Calculated properties

Task: estimate the PBE+D3(BJ) result for P at the S position (PS) (site 5 of 6) in Mo4S6SeTe (space group P3m1) (sublattice concentration 1/18).
Answer: substitutional energy 1.64 eV

Task: estimate the PBEsol result for P substituting for S (next to 1 Mo and 2 Re) in MoReS2Te2 (space group Imm2) (25% P).
Answer: electronic density of states near the Fermi level (within about 0.4 eV) 0.510 states/eV per atom